DFT results

Re3C (Cmcm), at 6 GPa
functional: PET-OMat-S (machine-learned potential)
volume per atom: 12 Å³/atom

rhombohedral cadmium chloride (CdCl2) (R-3m), +1% uniaxial strain parallel to [11-20]
functional: PBE+D3(BJ)
strain energy: 0.247 meV atom⁻¹
σ_uniaxial (tensile > 0): 0.414 GPa